With r²SCAN, we obtain for BaMg(PO4)F (P21/c) a ρ of 3.79 g/cm3, a signed distance to the hull of all other phases (positive above) of 61 meV atom⁻¹ and an E<sub>coh</sub> of 5.57 eV per atom.